crystal & space group & case & theory & remark & energy of formation [eV per atom] & expt. \\
\hline
hexagonal GaFe3Ta2 & P63/mmc & - & SevenNet-l3i5 (machine-learned potential) & - & -0.32 & - \\
monoclinic Al2Fe8Si & C2/m & - & r²SCAN & doubtful: it includes the strain energy of another functional's geometry & -0.11 & - \\
monoclinic Sn4HfSSe9 & Cm & nanosheet, 1 layer & r²SCAN+D3(BJ)-ATM+SOC & doubtful: it includes the strain energy of another functional's geometry & -0.58 & - \\
hexagonal VSi2 & - & - & OFR2 & doubtful: it includes the strain energy of another functional's geometry & -0.44 & formation enthalpy -125.52 kJ/mol (298 K) \\